First-principles data

A Ga atom (bonded to 4 O; to 5 O without the defect; 2.44 Å from the defect) at interstitial H (charge -1; as a hydroxyl; nearest metals Ga at 2.3 Å, Ga at 2.4 Å, Ga at 3.0 Å, Ga at 3.0 Å and Ga at 3.1 Å) in amorphous InGaZnO4 of low density (5.53 g/cm³) was studied in LAK on r²SCAN geometries (remark: such values missed their lab check; a learned potential made the glass; metals trap two of the electrons, and in HSE06 such forms are almost never as stable as charge +1; includes a lasting rearrangement of the glass; the sign means little, as η is near 1), where its C_Q(⁷¹Ga) equals 24.8 MHz.